Calculated properties

Q: What does r²SCAN ΔSCF on HSE06 geometries give for a Si atom (bonded to 1 F at 1.59 Å, 2 O at 1.60 to 1.61 Å and 1 Si at 2.32 Å; bonded to the added F; 1.3 Å into the amorphous SiO2 from the interface) at a Si dangling bond (backed by two O and one Si) with added F (charge 0; 1.7 Å into the amorphous SiO2 from the interface) in a stack of SiO2 on Si(110) (remark: atoms' shifts narrowly missed their lab check; one small model of the interface; the frozen core made Si's shifts 12% too large in test molecules; includes this model's interface dipole)?
A: The binding-energy shift of the Si 2p photoemission line from its mean position in the defect-free Si interior is 2.82 eV.